Simulation summary

Formula; Space group; System; Theory; Remark; Result
SiC; P63mc; Te on Si's site at the single Shockley stacking fault (3,1) on (0001), 4H polytype, Zhdanov numbers counted towards the Si face, charge 0, relative to its cubic site in the bulk; r2SCAN (VASP); "not checked against measurements; a lower structure may be missing"; "site energy at 0.9 Å from the fault center toward the anion face (cubic stacking) -0.197 eV; site energy at 1.6 Å from the fault center toward the cation face (hexagonal stacking) -0.116 eV; site energy at 3.5 Å from the fault center toward the anion face (cubic stacking) -0.102 eV; site energy at 4.1 Å from the fault center toward the cation face (hexagonal stacking) 0.153 eV; site energy at 14.2 Å from the fault center toward the cation face (hexagonal stacking) 0.010 eV"
Ag; Fm-3m, No. 225; substitutional As on the Ag site at the (111) intrinsic stacking fault, vs. its position in the bulk host; r2SCAN (VASP); not checked against measurements; "site energy at 1.2 Å from the fault center (hexagonal stacking) -0.044 eV; segregation energy in a cubic-stacked layer 3.6 Å from the fault centre -0.019 eV; segregation energy in a cubic-stacked layer 5.9 Å from the fault centre -0.006 eV; segregation energy in a cubic-stacked layer 10.7 Å from the fault centre -0.001 eV"